Computed values

orthorhombic CaO₁₁P₄ in Cmce, No. 64, Li_Ca center / r2SCAN with HSE06 band edges (remark: further charges may be stable) / emission FWHM at 300 K for electron capture in charge state 0 0.94 eV
tetragonal Ag₂MgS₄Sn in I4̄, No. 82, Vac_S center / r2SCAN with HSE06 band edges (remark: further charges may be stable) / emission FWHM at 300 K for electron capture in charge state +1 0.42 eV
niocalite Ca₇FNbO₁₇Si₄, Vac_F center / r2SCAN with HSE06 band edges / free-to-bound emission linewidth at 300 K (hole capture in charge state 0) 0.68 eV
β-P₂Zn in P2₁/c, No. 14, Ge_P center, 4e site (0.08, 0.74, 0.89) / DD-RSH-CAM / free-to-bound emission linewidth at 300 K (hole capture in charge state -1) 0.24 eV
4H-CSi, H_C center, 2a site at (0, 0, 0.19) / DD-RSH-CAM / free-to-bound emission linewidth at 300 K (hole capture in charge state 0) 0.45 eV
hexagonal MoTe₂ in P6̄m2, No. 187, Re_Mo center, 2h position, fractional coordinates 1/3, 2/3, 0.32 / r2SCAN+rVV10 with HSE06 band edges / free-to-bound emission linewidth at 300 K (hole capture in charge state 0) 0.27 eV
Li2CdSiS4 in Pmn21, Cd vacancy / r2SCAN with HSE06 band edges (remark: further charges may be stable) / emission FWHM at 300 K for electron capture in charge state -1 0.44 eV
monoclinic GeMgN₂ in Cm, No. 8, Al_Ge center, 2a site at (0.75, 0, 0.27) / r2SCAN with HSE06 band edges (remark: further charges may be stable) / emission FWHM at 300 K for electron capture in charge state 0 0.48 eV
beta-Ga₂O₃ in C2/m, No. 12, Zn_Ga center, Wyckoff site 4i, x = 0.09, y = 0, z = 0.29 / HSE06 (remark: further charges may be stable) / emission FWHM at 300 K for electron capture in charge state 0 0.69 eV
cubic Na₃O₃Sb in I4̄3m, No. 217, Te_Sb center / r2SCAN with HSE06 band edges / free-to-bound emission linewidth at 300 K (hole capture in charge state 0) 0.57 eV
Ba2TiO4 in P21/c, La on Ba's site, site 4e at 0.03 -0.0 0.3 / r2SCAN with HSE06 band edges / free-to-bound emission linewidth at 300 K (hole capture in charge state 0) 0.74 eV
K3B6O10Br in R3m, Se on Br's site / r2SCAN with HSE06 band edges / free-to-bound emission linewidth at 300 K (hole capture in charge state -1) 0.53 eV